Crystal, Symmetry, Theory, Result, lab value
CdCu2Gd2, P4/mbm, r2SCAN meta-GGA, rigidity modulus 26.9 GPa; Young's modulus 71.6 GPa; ν 0.33; volumetric mass density 8.56 g/cm3; K 70.3 GPa; universal anisotropy index A^U 0.98, -
C4H17N2O12P3Zn2, Pc, r2SCAN+rVV10, ⟨q_Bader⟩(N) -1.13 e; ⟨q_Bader⟩(H) 0.30 e; ⟨q_Bader⟩(Zn) 1.40 e; ⟨q_Bader⟩(C) 0.21 e; ⟨q_Bader⟩(P) 3.88 e; ⟨q_Bader⟩(O) -1.51 e, -
Zn2AgNaCl6, C2/c, r2SCAN+rVV10 shifted to the HSE06 gap, refractive index n for 589 nm light polarised at 16° to the c axis 1.77; b-axis refractive index at 589 nm 1.78; refractive index at 589 nm for light polarized at 27° to a 1.79, -
Ca6Pt5Ag, Cmmm, r2SCAN meta-GGA, interband ε_2 at 3 eV 5.7; interband ε_2 at 5 eV 4.2, -
Ni5GdSi3, Pnma, r2SCAN meta-GGA, Si 3p orbital occupancy per atom 3.1; occupied Si 3p band centre relative to E_F -4.11 eV, -
Rh5WMg4, P4/mmm, r2SCAN meta-GGA, interband ε_2 at 3 eV 12; interband ε_2 at 5 eV 7.5, -
La4GaBiN, Cmcm, r2SCAN+rVV10, "unscreened Drude plasma energy 2.00 eV; minimum principal-axis bare plasma energy ħω_p,min 1.78 eV; energy of the lowest-lying plasmon 11.63 eV; percentage of solar radiation absorbed by an opaque slab 54 %; visible light transmittance of a 10 nm film 35 %; spectral extent of optical hyperbolicity 0.00 eV", -
Cm3SbO7, Cmcm, r2SCAN meta-GGA, electron band mass 0.45 m_e, -
MgCoFe2Ti3(PO4)6, P1, r2SCAN+U, energy above the ground-state hull 50 meV/atom; volumetric mass density 3.35 g/cm3, -
zavaritskite (BiOF), P4/nmm, r2SCAN shifted to the HSE06 gap+SOC, index of refraction at 589 nm for light polarized perpendicular to the c-axis 2.31; real part of the refractive index for E ∥ c at 589 nm 2.18, "refractive index = 2.213 (zavaritskite, at 589 nm, in the basal plane), refractive index = 2.213 (zavaritskite, at 589 nm)"
AlGa3Ir4Ca2, P-4m2, r2SCAN meta-GGA, L* 81; colour parameter a* -1; CIELAB b* 0.00; C* value in CIELAB color space 1, -
Cu5AgS4, Pmmn, r2SCAN meta-GGA, interband ε_2 at 3 eV 4.9; interband ε_2 at 5 eV 5.8, -